Computed values

DFT (PBEsol) gives CaGeN2 in No. 33 an E_form of -0.7 eV per atom. r2SCAN+rVV10 predicts that K4PtTe2 in No. 166 has an E_form of -0.9 eV per atom.